Simulation summary

| Crystal | Space group | System | Theory | Remark | Result |
|---|---|---|---|---|---|
| Hf₃Zr₂MnGaSb₂ | Amm2 | ferromagnetic order | DFT (r2SCAN) | - | volume 21.4 Å³/atom |
| Fe₃CoNi₈ | Cmmm | - | r2SCAN+rVV10 | - | calculated band gap 0.00 eV |
| La₃Co₂NiSn₃ | P6̄2m | - | LDA (VWN) | - | density of states within about 0.2 eV of the Fermi level 0.720 states/eV per atom |
| C₃H₂₀N₄S₁₀ | Fmm2 | - | rVV10 | - | formation energy -0.22 eV/atom |
| MoCo2Ti | I4/mmm | at 10 GPa | DFT-PBEsol | - | density of states within about 0.2 eV of the Fermi level 1.047 states/eV per atom; mean Fermi velocity 3.571 10⁵ m/s |
| Mg₂Hg₃Te₅ | I4̄m2 | (001)-plane biaxial strain: +1.6%, cell clamped out of plane | DFT-PBEsol | doubtful: the gap is so narrow that the bands may be inverted | hole mass (harmonic mean over directions) 0.075 m_e |
| CeNi2P2 | I4/mmm | -0.8% biaxial strain in the (100) plane | DFT-PBEsol | - | calculated band gap 0.00 eV |
| Cd₇ZnSeTe₇ | R3m | biaxial ε∥ = +1%, (0001) plane | Stillinger-Weber (force field) | - | energy relative to the unstrained cell 1.753 meV/atom; mean in-plane stress, positive in tension 0.856 GPa |
| Cu₂As₂O₂SSe | P4mm | - | r2SCAN+D3(BJ) | - | density 6.263 g/cm³; mean distance to the nearest neighbour 2.228 Å; lattice constant a 3.604 Å; lattice constant c 8.572 Å; mean distance from the As site to its 4 nearest neighbours 2.111 Å |
| ZrTi₃Si₃Ge | Pm | - | DFT (LDA) | doubtful: it includes the strain energy of another functional's geometry | formation energy -0.82 eV/atom |
| Mg3CdF8 | Cmmm | -1.5% biaxial strain in the (100) plane | HSE06@PBE | - | calculated band gap 7.05 eV |
| SrCaAuN | Cmcm | - | SevenNet-l3i5 (machine-learned potential) | - | volume 22.2 Å³/atom |
| WSeTe | P-1 | C2/m order | SOGGA11 | - | density of states within about 0.4 eV of the Fermi level 0.258 states/eV per atom |
| ZrScC₄ | P6/mmm | - | RPA@r2SCAN | - | formation energy 0.64 eV/atom |
| HfSnS₄ | P3̄m1 | - | DSH | - | calculated smallest direct gap 2.738 eV |
| Nb₃Al₄ | I4/mmm | - | PET-OMAD-S (machine-learned potential) | - | elastic constant C11 119.5 GPa; elastic constant C12 134.6 GPa; elastic constant C13 108.6 GPa; elastic constant C33 172.0 GPa; elastic constant C44 64.40 GPa |